Calculated properties

amorphous SiO2 with 4.1 OH per nm², reaction O-H* + hexyne → O-(hexyne·H)* (hexyne = 3-hexyne), 1.45 nm² cell, gas at 10 Pa
functional: transition-state theory on optB88-vdW//r2SCAN+rVV10
remark: r2SCAN+rVV10 missed its lab check on sticking probabilities; one patch of a glass that a learned potential made; the slab has a lower form
log10 of the net rate per site in s⁻¹ at 150 °C, for this reaction in the absence of competing ones: -6.7
log10 of the net rate per site in s⁻¹ at 250 °C, for this reaction in the absence of competing ones: -5.6
log10 of the net rate per site in s⁻¹ at 350 °C, for this reaction in the absence of competing ones: -4.9
log10 of the net rate per site in s⁻¹ at 450 °C, for this reaction in the absence of competing ones: -4.5

bare Mo(110), reaction Mo(PhEt)2 → C16H19Mo* + H* (by C-H scission; Mo(PhEt)2 = bis(ethylbenzene)molybdenum), 1.12 nm² cell, gas at 10 Pa
functional: transition-state theory on optB88-vdW//r2SCAN+rVV10
remark: r2SCAN+rVV10 missed its lab check on sticking probabilities; a lower path may exist; a structure isn't fully relaxed; crowded by its periodic images; the adsorbed molecule has a nearly broken bond
log10 of the net rate per site in s⁻¹ at 150 °C, for this reaction in the absence of competing ones: 4.2
log10 of the net rate per site in s⁻¹ at 250 °C, for this reaction in the absence of competing ones: 4.1
log10 of the net rate per site in s⁻¹ at 350 °C, for this reaction in the absence of competing ones: 4.1
log10 of the net rate per site in s⁻¹ at 450 °C, for this reaction in the absence of competing ones: 4.0

bare TiN(100), reaction MoO2Cl2 → MoO2Cl* + Cl* at a full inhibitor layer of thiophene (bound by thiophene → C4H3S* + ½ H2; 3.9 per nm²), less one molecule per cell,, 1.78 nm² cell, gas at 10 Pa
functional: transition-state theory on rev-vdW-DF2//r2SCAN+rVV10
remark: not checked against measurements; its electronic state is in doubt; the inhibitors move aside, over an unknown barrier; the product can fall back, so it assumes a further step that takes 1 s; with estimated vibrations
log10 of the net rate per site in s⁻¹ at 250 °C, for this reaction in the absence of competing ones: -3.3
log10 of the net rate per site in s⁻¹ at 400 °C, for this reaction in the absence of competing ones: -2.3
log10 of the net rate per site in s⁻¹ at 550 °C, for this reaction in the absence of competing ones: -1.7

bare Cu(111), reaction HfCl4 → HfCl3* + Cl* at a full inhibitor layer of 2,2,6,6-tetramethyl-3,5-heptanedione (enol) (bound by Hthd → C11H19O2* + ½ H2; 1.3 per nm²), 1.48 nm² cell, gas at 10 Pa
functional: transition-state theory on rev-vdW-DF2//r2SCAN+rVV10
remark: not checked against measurements; an unconfirmed saddle; includes a rearrangement of the surface; the inhibitors move aside, over an unknown barrier; with estimated vibrations
log10 of the net rate per site in s⁻¹ at 150 °C, for this reaction in the absence of competing ones: 4.2
log10 of the net rate per site in s⁻¹ at 250 °C, for this reaction in the absence of competing ones: 4.1
log10 of the net rate per site in s⁻¹ at 350 °C, for this reaction in the absence of competing ones: 4.1

amorphous HfO2 with 6.7 OH per nm², reaction O-H* + HfCp(NMe2)3 → O-Hf(C5H5)(NMe2)2* + HNMe2 (HfCp(NMe2)3 = (cyclopentadienyl)tris(dimethylamido)hafnium) at a full inhibitor layer of methanethiol (bound by MeSH + OH* → CH3S* + H2O; 3.3 per nm²), less one molecule per cell,, 1.19 nm² cell, gas at 10 Pa
functional: transition-state theory on optB88-vdW//r2SCAN+rVV10
remark: not checked against measurements; a spectator ligand has slipped on or left its metal; one patch of a glass that a learned potential made; with estimated vibrations
log10 of the net rate per site in s⁻¹ at 150 °C, for this reaction in the absence of competing ones: 4.1
log10 of the net rate per site in s⁻¹ at 250 °C, for this reaction in the absence of competing ones: 3.7
log10 of the net rate per site in s⁻¹ at 350 °C, for this reaction in the absence of competing ones: 2.5

W(110) (clean surface), reaction AlEt3 → AlEt2* + Et* (AlEt3 = triethylaluminium) at a full inhibitor layer of aniline (bound by aniline → C6H6N* + ½ H2; 2.0 per nm²), less one molecule per cell,, in-plane cell area 1.48 nm², pressure of the gas 10 Pa
functional: transition-state theory on rev-vdW-DF2//r2SCAN+rVV10
remark: not checked against measurements; an unconfirmed saddle; with estimated vibrations
log10 of the net rate per site in s⁻¹ at 150 °C, for this reaction in the absence of competing ones: 4.4
log10 of the net rate per site in s⁻¹ at 250 °C, for this reaction in the absence of competing ones: 4.3
log10 of the net rate per site in s⁻¹ at 350 °C, for this reaction in the absence of competing ones: 4.3

bare Ru(0001), reaction [C6H15O3Si]* + Hf(OtBu)4 → OtBu* + [C6H15O3Si]Hf(OtBu)3* (Hf(OtBu)4 = tetrakis(tert-butoxo)hafnium) at a full inhibitor layer of trimethoxy(propyl)silane (bound by Si(nPr)(OMe)3 → SiC6H15O3* + ½ H2; 1.9 per nm²), less one molecule per cell,, 1.57 nm² cell, gas at 10 Pa
functional: transition-state theory on rev-vdW-DF2//r2SCAN+rVV10
remark: not checked against measurements; an unconfirmed saddle; other bonds change too; with estimated vibrations
log10 of the net rate per site in s⁻¹ at 150 °C, for this reaction in the absence of competing ones: -20.3
log10 of the net rate per site in s⁻¹ at 250 °C, for this reaction in the absence of competing ones: -17.4
log10 of the net rate per site in s⁻¹ at 350 °C, for this reaction in the absence of competing ones: -15.4

NH2/NH-terminated amorphous Si3N4 (4.3 NH2/nm², 4.3 NH/nm²), reaction N-H* + TiCl4 → N-TiCl3* + HCl at a full inhibitor layer of acetylacetone (enol) (bound by Hacac + NH2* → C5H7O2* + NH3; 3.4 per nm²), less one molecule per cell,, in-plane cell area 1.16 nm², pressure of the gas 10 Pa
functional: transition-state theory on ωB97M-V//r2SCAN+rVV10
remark: not checked against measurements; its edge-sharing tetrahedra may be unusually reactive; one patch of a glass that a learned potential made; the slab has a lower form; with estimated vibrations
log10 of the net rate per site in s⁻¹ at 150 °C, for this reaction in the absence of competing ones: -10.3
log10 of the net rate per site in s⁻¹ at 250 °C, for this reaction in the absence of competing ones: -8.6
log10 of the net rate per site in s⁻¹ at 350 °C, for this reaction in the absence of competing ones: -7.4

AlN(0001), with NH2 on three in four of the top Al atoms and NH3 on the rest, carrying the product of Ru(tmm)(CO)3 → Ru(tmm)(CO)2* + CO, reaction Ru(tmm)(CO)2* + H2 → Ru(tmm)(CO)(H2)* + CO, in-plane cell area 1.00 nm², pressure of the gas 10 Pa
functional: transition-state theory on ωB97M-V//r2SCAN+rVV10
remark: not checked against measurements; the adsorbed and transition states count from slightly different forms of the surface; the polar slab has an unscreened field; the precursor's own reaction is doubtful; the reference surface relaxed to a lower form; with estimated vibrations
log10 of the net rate per site in s⁻¹ at 150 °C, for this reaction in the absence of competing ones: -22.4
log10 of the net rate per site in s⁻¹ at 250 °C, for this reaction in the absence of competing ones: -17.4
log10 of the net rate per site in s⁻¹ at 350 °C, for this reaction in the absence of competing ones: -14.0
log10 of the net rate per site in s⁻¹ at 450 °C, for this reaction in the absence of competing ones: -11.5

OH-terminated disordered RuO2 layer on Ru(0001) at 3.8 OH/nm², modelling native ruthenium oxide, reaction AcOH → OAc* + H* (by O-H scission; AcOH = acetic acid), in-plane cell area 1.57 nm², pressure of the gas 10 Pa
functional: transition-state theory on optB88-vdW//r2SCAN+rVV10
remark: r2SCAN+rVV10 missed its lab check on sticking probabilities; a lower path may exist; its electronic state is in doubt; one patch of a glass that a learned potential made; the product can fall back, so it assumes a further step that takes 1 s; the saddle may be that of another motion; with estimated vibrations
log10 of the net rate per site in s⁻¹ at 150 °C, for this reaction in the absence of competing ones: 0.2
log10 of the net rate per site in s⁻¹ at 250 °C, for this reaction in the absence of competing ones: -0.9
log10 of the net rate per site in s⁻¹ at 350 °C, for this reaction in the absence of competing ones: -2.9
log10 of the net rate per site in s⁻¹ at 450 °C, for this reaction in the absence of competing ones: -4.4

amorphous Al2O3 with 7.2 OH per 100 Å² of surface, reaction [C4H12NSi]* + Mo(CO)6 → [C4H12NSi]Mo(CO)5* + CO at a full inhibitor layer of bis(dimethylamino)dimethylsilane (bound by SiMe2(NMe2)2 + H* → SiC4H12N* + C2H7N; 1.8 per nm²), less one molecule per cell,, in-plane cell area 1.11 nm², pressure of the gas 10 Pa
functional: transition-state theory on HSE06-D3(BJ)//r2SCAN+rVV10
remark: not checked against measurements; one patch of a glass that a learned potential made; the slab has a lower form; with estimated vibrations
log10 of the net rate per site in s⁻¹ at 150 °C, for this reaction in the absence of competing ones: -11.1
log10 of the net rate per site in s⁻¹ at 250 °C, for this reaction in the absence of competing ones: -9.1
log10 of the net rate per site in s⁻¹ at 350 °C, for this reaction in the absence of competing ones: -7.7

(0001) surface of wurtzite CoO bearing 5.7 bridging OH groups per square nanometre, representing cobalt native oxide, reaction [C2H3O2]* + Hf(NMe2)4 → NMe2* + [C2H3O2]Hf(NMe2)3* (Hf(NMe2)4 = tetrakis(dimethylamido)hafnium) at a full inhibitor layer of acetic acid (bound by AcOH + OH* → C2H3O2* + H2O; 5.7 per nm²), in-plane cell area 1.40 nm², pressure of the gas 10 Pa
functional: transition-state theory on rev-vdW-DF2//r2SCAN+rVV10
remark: not checked against measurements; an unconfirmed saddle; the product can fall back, so it assumes a further step that takes 1 s; this method nearly closes the oxide's gap; with estimated vibrations
log10 of the net rate per site in s⁻¹ at 150 °C, for this reaction in the absence of competing ones: -22.6
log10 of the net rate per site in s⁻¹ at 250 °C, for this reaction in the absence of competing ones: -21.7
log10 of the net rate per site in s⁻¹ at 350 °C, for this reaction in the absence of competing ones: -21.2

hydroxylated monoclinic ZrO2(-111), with 4.5 bridging OH per nm², reaction SiMe3(NMe2) → SiMe3* + NMe2* (SiMe3(NMe2) = (dimethylamino)trimethylsilane), 1.33 nm² cell, gas at 10 Pa
functional: transition-state theory on optB88-vdW//r2SCAN+rVV10
remark: r2SCAN+rVV10 missed its lab check on sticking probabilities; includes a rearrangement of the surface; the product can fall back, so it assumes a further step that takes 1 s; the saddle may be that of another motion; with estimated vibrations
log10 of the net rate per site in s⁻¹ at 150 °C, for this reaction in the absence of competing ones: -7.2
log10 of the net rate per site in s⁻¹ at 250 °C, for this reaction in the absence of competing ones: -8.8
log10 of the net rate per site in s⁻¹ at 350 °C, for this reaction in the absence of competing ones: -9.9
log10 of the net rate per site in s⁻¹ at 450 °C, for this reaction in the absence of competing ones: -10.7